DFT results

gas-phase reaction WF6 + cyclo[OSiH2OSiH2OSiH2OSiH2] → W(OSiH2OSiH2OSiH2OSiH2F)F5, second reactant: a molecular model of a siloxane ring of four Si; surface modeled: silica by PBE0-D3(BJ)//ωB97X-D3(BJ) (remark: not checked against measurements) -> ΔH of reaction at 298 K -57.1 kJ/mol
the gas-phase ligand exchange MoBr4 + Si2H6 → MoHBr3 + SiH3SiH2Br by PW6B95-D3(BJ)//ωB97X-D3(BJ) (remark: not checked against measurements) -> ΔH of reaction at 298 K 39.6 kJ/mol
the gas-phase reaction Mg(dmap)2 + H2O → Mg(OH)(dmap) + Hdmap, dmap: 1-dimethylamino-2-propoxo by ωB97M(2)//PBE0-D3(BJ) (remark: not checked against measurements) -> enthalpy change of the reaction at 298 K 70.9 kJ/mol
gas-phase silyl group transfer between SiHCl3 and SiH4 producing SiH3SiCl3 and H2 by PBE0-D3(BJ)//ωB97X-D3(BJ) (remark: not checked against measurements) -> ΔH of reaction at 298 K 1.8 kJ/mol
gas-phase reaction TaH3Cp2 → TaH3Cp + Cp by ωB97M-V//PBE0-D3(BJ) (remark: not checked against measurements) -> molar reaction enthalpy at 298 K 458.3 kJ/mol
gas-phase ligand exchange Ir(acac)(CO)2 + Al(CH3)3 → Ir(CH3)(CO)2 + Al(acac)(CH3)2, acac: acetylacetonate by r²SCAN-D4//ωB97X-D3(BJ) (remark: not checked against measurements) -> ΔH of reaction at 298 K -26.4 kJ/mol
gas-phase reaction Al(N(CH3)2)2F → Al(N(CH3)2)2 + F by optB88-vdW//PBE0-D3(BJ) (remark: not checked against measurements) -> molar reaction enthalpy at 298 K 662.5 kJ/mol
gas-phase reaction cyclo[C(CH2CH3)CH2CH2CH2CH2CH] → cyclo[C(CH2CH3)CHCH2CH2CHCH] + H2 by r²SCAN+rVV10//PBE0-D3(BJ) (remark: not checked against measurements) -> molar reaction enthalpy at 298 K 115.6 kJ/mol
the gas-phase insertion TiCl4 + SiF2 → Ti(SiClF2)Cl3 by PBE0-D3(BJ)//ωB97X-D3(BJ) (remark: the same calculation in ωB97M-V missed its lab check on transition metals' reaction enthalpies) -> ΔH of reaction at 298 K -77.8 kJ/mol
gas-phase reaction MoBr4 → MoBr3 + Br by r²SCAN+rVV10//PBE0-D3(BJ) (remark: not checked against measurements) -> molar reaction enthalpy at 298 K 306.4 kJ/mol
gas-phase reaction CH2CHC(O)CHCHCCH → CH2CHCO + CHCHCCH by CCSD(T)//PBE0-D3(BJ) (remark: not checked against measurements) -> molar reaction enthalpy at 298 K 406.4 kJ/mol
the gas-phase abstraction MoOCl4 + SiH3 → MoOCl3 + SiH3Cl by ωB97M-V//ωB97X-D3(BJ) (remark: this method missed its lab check on transition metals' reaction enthalpies) -> ΔH of reaction at 298 K -282.9 kJ/mol, ΔG_rxn (100 °C, 1 bar) -293.8 kJ/mol, ΔG_rxn (200 °C, 1 bar) -296.2 kJ/mol, ΔG_rxn (300 °C, 1 bar) -298.5 kJ/mol, ΔG_rxn (400 °C, 1 bar) -300.6 kJ/mol